Calculated properties

With r2SCAN, we obtain for TlGaSTe in Fmmm a density of states within about 0.2 eV of the Fermi level of 0.201 states/eV per atom.

With r2SCAN, we obtain for V2CN in P4/mmm (under 8 GPa) a density of states within about 0.2 eV of the Fermi level of 0.598 states/eV per atom and a mean Fermi velocity of 4.960 10⁵ m/s.

With PBE, we obtain for Nb3Co3Ge2Si in P-62m (under biaxial strain of -3% in the (10-10) plane) a density of states within about 0.2 eV of the Fermi level of 0.857 states/eV per atom and a largest spin moment on one atom of 0.000 μB.

With PBE, we obtain for AgIn in P-6m2 a density of states within about 0.2 eV of the Fermi level of 0.281 states/eV per atom and a mean Fermi velocity of 11.49 10⁵ m/s.